Calculated properties

| crystal | space group | case | functional | remark | result |
|---|---|---|---|---|---|
| Be-doped GaAlAs2 (P-4m2, 6.25% of Al sites substituted, 6.8×10²⁰ cm⁻³) | - | ordered alloy, neutral dopants in a periodic supercell, undoped r2SCAN lattice parameters, without SOC | TASK on r²SCAN geometries | the same calculation in HSE06 missed its lab check | computed band-gap change ΔEg for jellium hole doping of the pure host to the same carrier concentration 0.015 eV; hole optical effective mass (undoped host, same hole concentration, jellium background) 0.481 mₑ; unscreened plasma energy Ep of the host crystal with the same hole density compensated by jellium instead of dopant ions 1.40 eV |
| (2×1)-reconstructed Si0.5Ge0.5(100) surface with each dimer atom terminated by one hydrogen atom | - | etch step (*Ge)(*Si)GeF2 + HF(g) → (*Si)GeF3 + *GeH (HF breaking the Ge-Ge back bond; once the site has reacted with 1 HF), at the Ge initially bonded to F at 1.75 and 1.77 Å, Si at 2.39 Å and Ge at 2.43 Å, breaking its 2.43 Å bond, 1.22 nm² cell | r²SCAN+rVV10 | not checked against measurements; one random arrangement of the alloy | adsorption energy E_ads before reaction (negative = exothermic) -0.48 eV; product energy relative to the separated reactants -0.07 eV |
| pristine monoclinic HfO2(001) | - | Si atom (in Cl3Si; bonded to 3 Cl, and to O of the surface) of reacted SiCl4 (split into Cl3Si (on Hf and O) and Cl (on Hf)), coverage = 0.95/nm2 | r²SCAN ΔSCF on r²SCAN+rVV10 geometries | not checked against measurements; the surface is metastable, as it has a lower form; includes a rearrangement of the slab; other products may be lower | ΔBE(Si 2p3/2) vs. gas-phase SiCl4 (reference Si bonded to 4 Cl) -1.07 eV; Si 2p3/2 CLS in the initial-state approximation, relative to Si bonded to 4 Cl in an isolated SiCl4 molecule -0.05 eV; final-state term of ΔBE(Si 2p3/2) vs. gas-phase SiCl4 (reference Si bonded to 4 Cl) -1.02 eV |
| Zn2SnO4 (P4122) doped with 1.5×10^21 cm^-3 Ga on Zn sites (6.25% substitution) | - | dopants: neutral and periodic, site neighbors: 6 O, lattice: undoped r2SCAN, site symmetry: 2, SOC: off | LAK on r²SCAN geometries | not checked against measurements; another form is close in energy, and other methods may prefer it | doping shift ΔEv of the lowest-energy component of the split VB edge -0.384 eV; SW of the lowest VBM sublevel 14 %; doping-induced shift of the second-lowest sublevel of the split valence band edge -0.054 eV; spectral weight carried by the second-lowest component of the split valence band maximum 46 %; doping-induced energy shift of the 3rd-lowest sublevel of the split valence band edge 0.024 eV; third-lowest split VB-edge level spectral weight 30 % |
| V_O near the orthorhombic HfO2(100)/amorphous SiO2 interface | - | 3.0 Å into the orthorhombic HfO2 from interface 1, total charge 0, reaction: among the atoms of the O vacancy + H2, a step that breaks Hf-H and forms Hf-H and Hf-H | RPBE | one path at one site in one model; not checked against measurements | energy of the reaction-path end point relative to the neutral site and H2 at infinite separation -0.50 eV |
| 2H-MoSe2 | P63/mmc | Ca on Mo's site | HSE06 hybrid DFT | a charge may not be stable; a further charge may be stable | lowest thermodynamically stable charge state -2 e |
| surface reaction CH3CH2CH2_ads → CH3CH2CH_ads + H_ads on single-crystal Rh(100) | - | - | rev-vdW-DF2 | this method missed its lab check | ETS − EIS, with the adsorbed reactant as initial state 0.26 eV |
| atomic Ru adsorbed on Ru/Si-terminated CsCl-type RuSi(110) precovered with 4.1 F per nm² | - | 0.97 nm² cell | optB88-vdW//rev-vdW-DF2 | the same calculation in rev-vdW-DF2 missed its lab check on clean surfaces; the surface itself rearranges | ΔEf (reference: Ru(s)) 1.46 eV; ΔE_ads relative to the clean surface (positive = weaker adsorption) -0.31 eV |